First-principles data

Q: What does r2SCAN+D3(BJ) give for a (11-20)-oriented C$_{3}$Ga$_{3}$Sc surface (P-6m2, #187) (thickness t = 8.6 Å)?
A: The computed smallest direct gap is 0.633 eV.

Task: estimate the PBE0 result for a sheet of Ti4N4Cl3Br (Fmm2) (2 layers).
Answer: computed smallest direct gap 2.132 eV